Computed values

Q: What does PBE0-D3(BJ)//ωB97X-D3(BJ) give for dissociative attachment of a free electron to an isolated PdO molecule producing Pd and O⁻ (remark: not checked against measurements)?
A: The thermochemical onset at 0 K is 1.03 eV.